We ran vdW-DF-cx on the (100) BaSe4TiZn surface (P4/nbm, no. 125) (film thickness 8.1 Å) (remark: doubtful: it includes the strain energy of another functional's geometry) and found that its E_surf is 0.3 J/m^2.

We ran r2SCAN meta-GGA on the (110) surface of Sc4ZrCu5 (P4/mmm) (9.0 Å film) and found that its E_surf is 1.4 J/m^2.

We ran HSE06 hybrid DFT on the (001) surface of weissbergite (TlSbS2) (P-1) (11.2 Å film) and found that its E_surf is 0.1 J/m^2.

We ran GGA-PBEsol on the (100) surface of CaCo2BP (I4mm) (5.4 Å film) and found that its E_surf is 2.1 J/m^2.

We ran GGA-PBEsol on the (010) surface of Zr5TiZn6 (Cmmm) (13.8 Å film) and found that its E_surf is 1.9 J/m^2.

We ran GGA-PBEsol on the (100) Co8Ti surface (I4/mmm, no. 139) (film thickness 11.2 Å) and found that its E_surf is 3.1 J/m^2.

When the (110) BaCsH6Ir surface (F-43m, no. 216) (film thickness 5.8 Å) is calculated with MACE-MPA-0 (machine-learned potential), the E_surf is 0.2 J/m^2.

When the (001) Ba3GeO surface (Pnma, no. 62) (film thickness 14.9 Å) is calculated with HSE06 hybrid DFT, the E_surf is 0.4 J/m^2.

When the (111) α-Po surface (film thickness 11.4 Å) is calculated with HSE06 hybrid DFT (remark: doubtful: it includes the strain energy of another functional's geometry), the E_surf is 0.3 J/m^2.

When the (100) double perovskite CuO6Sr2W surface (film thickness 8.0 Å) is calculated with GGA-PBEsol, the E_surf is 1.0 J/m^2.

When the (001) Au2Ba8P surface (C2/m, no. 12) (film thickness 14.8 Å) is calculated with r2SCAN meta-GGA, the E_surf is 0.3 J/m^2.

We ran GGA-PBEsol on the (101) surface of Y5PtZn4 (P4/mmm) (6.9 Å film) and found that its E_surf is 1.3 J/m^2.

When the (010) As4CuGe3 surface (Pmn2_1, no. 31) (film thickness 13.3 Å) is calculated with GGA-PBEsol, the E_surf is 0.6 J/m^2.

When the (10-10) AgAl3Ta2 surface (P6_3/mmc, no. 194) (film thickness 13.4 Å) is calculated with HSE06 hybrid DFT (remark: doubtful: it includes the strain energy of another functional's geometry), the E_surf is 2.2 J/m^2.

When the (100) BaPt2Zn2 surface (I4/mmm, no. 139) (film thickness 10.8 Å) is calculated with r2SCAN meta-GGA, the E_surf is 0.9 J/m^2.

When the (100) Nb7Ru surface (I4/mmm, no. 139) (film thickness 4.6 Å) is calculated with r2SCAN meta-GGA, the E_surf is 2.4 J/m^2.